Calculated properties

When a single Pt atom adsorbed on Mo(211) is calculated with transition-state theory on RPBE with r²SCAN+rVV10's prefactor (remark: the same calculation in r2SCAN+rVV10 missed its lab check on barriers), the rate per path of hopping in the easiest direction (25 °C) is 4.1e+06 s⁻¹, the rate per path of hopping in the easiest direction (100 °C) is 5.3e+07 s⁻¹, the rate per path of hopping in the easiest direction (250 °C) is 9.6e+08 s⁻¹ and the rate per path of hopping in the easiest direction (400 °C) is 4.8e+09 s⁻¹.